Computed values

HSE06 on r²SCAN geometries run on amorphous In-Ga mixed oxide with a molar In-to-Ga ratio of 1:5, O atom (bonded to 2 In and 2 Ga at 1.93 to 2.24 Å), melt-quench model no. 8, without defects (remark: such values missed their lab check; a learned potential made the glass) finished: ¹⁷O C_Q = -1.90 MHz
HSE06 on r²SCAN geometries run on a-InGaZnO (In:Ga:Zn = 2:1:3), O atom (bonded to 1 In, 1 Ga and 2 Zn; 3.16 Å from the defect) at an O vacancy with two H 3.6 and 3.9 Å away (charge +2; as one H on metal and a hydroxyl; the missing O was bonded to 1 In and 3 Zn; the metals nearest to the vacant site are Zn at 1.7 Å, Zn at 2.2 Å, Zn at 2.2 Å, In at 2.5 Å and Zn at 3.0 Å) (remark: such values missed their lab check; a learned potential made the glass) finished: ¹⁷O C_Q = 2.19 MHz
LAK on r²SCAN geometries run on a-InGaZnO (In:Ga:Zn = 10:1:1), O atom (bonded to 3 In; 3.67 Å from the defect) at an O vacancy holding one H (charge -1; as H on metal; the missing O was bonded to 4 In; nearest metals In at 2.0 Å, In at 2.5 Å, In at 2.5 Å, Ga at 2.7 Å and In at 3.2 Å) (remark: such values missed their lab check; a learned potential made the glass; it may ionize in a larger cell; metals trap two of the electrons, and in HSE06 such forms are almost never as stable as charge +1; includes a lasting rearrangement of the glass) finished: ¹⁷O C_Q = 3.77 MHz
LAK on r²SCAN geometries run on In₂O₃ (amorphous), O atom (bonded to 3 In; 2.93 Å from the defect) at an O vacancy with one H 2.1 Å away (charge -1; as H on metal; the missing O was bonded to 3 In; the metals nearest to the vacant site are In at 1.6 Å, In at 1.8 Å, In at 2.1 Å, In at 3.6 Å and In at 3.8 Å) (remark: such values missed their lab check; a learned potential made the glass; it may ionize in a larger cell; metals trap two of the electrons, and in HSE06 such forms are almost never as stable as charge +1) finished: ¹⁷O C_Q = 4.18 MHz
HSE06 on r²SCAN geometries run on amorphous In-Zn mixed oxide with a molar In-to-Zn ratio of 1:5, O atom (bonded to 4 Zn at 1.91 to 2.22 Å), melt-quench model no. 3, without defects (remark: such values missed their lab check; a learned potential made the glass) finished: ¹⁷O C_Q = 2.35 MHz
r2SCAN run on amorphous In-Ga oxide (In:Ga = 2:1), O atom (bonded to 2 In and 1 Ga; 2.30 Å from the defect) at interstitial H (charge +1; as a hydroxyl; nearest metals In at 2.4 Å, In at 2.4 Å, In at 3.0 Å, Ga at 3.1 Å and Ga at 3.1 Å) (remark: such values missed their lab check; a learned potential made the glass) finished: ¹⁷O C_Q = 5.86 MHz, electric field gradient asymmetry parameter = 0.38
LAK on r²SCAN geometries run on a-InGaZnO (In:Ga:Zn = 1:4:1), O atom (bonded to 3 Ga; 3.84 Å from the defect) at interstitial H (charge -1; as H on metal; nearest metals In at 1.7 Å, Ga at 2.6 Å, In at 2.7 Å, Ga at 2.8 Å and Zn at 2.8 Å) (remark: such values missed their lab check; a learned potential made the glass; usually not the lowest form at this charge) finished: ¹⁷O C_Q = 5.36 MHz
LAK on r²SCAN geometries run on amorphous Ga-Zn mixed oxide with a molar Ga-to-Zn ratio of 1:5, O atom (bonded to 1 Ga and 3 Zn; 3.23 Å from the defect) at interstitial H (charge +1; as a hydroxyl; nearest metals Zn at 2.4 Å, Ga at 2.5 Å, Zn at 2.6 Å, Zn at 2.6 Å and Zn at 2.8 Å) (remark: such values missed their lab check; a learned potential made the glass; includes a lasting rearrangement of the glass) finished: ¹⁷O C_Q = 2.23 MHz